[r²SCAN] cubic GdLu3O6 (Ia-3), (100) surface: surface energy σ = 2.5 J/m2
[HSE] RaLa2Al2O7 (I4/mmm): theoretical bandgap = 4.2 eV
[r2SCANh] trigonal Mg2ZnP2 (P3m1): net magnetization = 0.0 μB/atom
[HSE] tetragonal MgAl2SiP4 (I-42m), temperature: 300: lattice thermal conductivity along the most conductive direction at 300 K from the Boltzmann transport equation with HSE06 = 43.68 W/(m·K), average lattice thermal conductivity without isotope scattering at 300 K from the Boltzmann transport equation using HSE06 = 44.32 W/(m·K), four-phonon scattering fraction for heat-carrying phonons at 300 K (BTE, HSE06) = 6.8 %, HSE06 BTE mean free path Λ50 at 50% thermal conductivity accumulation at 300 K = 231.5 nm, HSE06 lattice thermal conductivity in the a direction at 300 K from the phonon BTE = 43.68 W/(m·K), lattice thermal conductivity along the b axis at 300 K from the Boltzmann transport equation with HSE06 = 43.68 W/(m·K)
[r²SCAN] orthorhombic Dy3Er3Pb2B2 (Pmmm) (remark: 4f levels left out): theoretical bandgap = 0.0 eV
[GGA-PBEsol] orthorhombic Ag3TeSe2 (Imm2), (121) surface (remark: perhaps lowered by a distortion): surface energy σ = 0.2 J/m2
[r²SCAN] Tl8Cd3Zn9Te16 (P1): enthalpy of formation = -0.5 eV/atom
[r2SCAN+rVV10] Na2SeO3 (P21/c): net magnetization = 0.0 μB/atom